First-principles data

## ScCr₂O₃Cl₃ [Pmmn]
r2SCAN+rVV10 results
density: 3.36 g/cm³
energy above competing phases: 48 meV/atom
cohesive energy: 5.15 eV/atom